According to HSE, LaAsO4 (space group No. 88) has a cell volume per atom of 13.3 A^3/atom.
At the r²SCAN level, Li2MgO2 (space group No. 73) shows a cell volume per atom of 10.0 A^3/atom.